DFT results

With TASK, we obtain for ordered PbHgSe1.5Te0.5 [P3m1] a harmonic average of the effective mass of holes over crystal directions of 0.626 m_e.
With DFT (r2SCAN), we obtain for NaLi2MoF6 [R-3] (uniaxial strain ∥ [0001]: -1.5%) a calculated bandgap of 3.10 eV.
With PET-OMat-S (machine-learned potential), we obtain for ordered CuIn0.5Ga0.5SeTe [C2] a ΔHf of -0.35 eV atom⁻¹.
With SOGGA, we obtain for Cu5Si [R32] a ΔHf of -0.12 eV atom⁻¹.
With r²SCAN+SOC, we obtain for YScRuAg [P4mm] a ΔHf of -0.47 eV atom⁻¹.
With DFT (r2SCAN), we obtain for Ti4Pd [I4/mmm] a calculated bandgap of 0.00 eV.
Calculations on Hf2Zr2N3 [I4/mmm] with MACE-MPA-0 (machine-learned potential) (remark: without LO-TO splitting) yield a top zone-centre optical mode of 482 cm-1.
With hybrid DFT (HSE06), we obtain for ordered Cd0.8Zn0.2S0.2Te0.8 [R3m] a ΔHf of -0.61 eV atom⁻¹.